Computed values

According to r2SCAN, cubic MgTiGa₆ (space group Fm-3m, #225) has a formation energy of -0.13 eV/atom.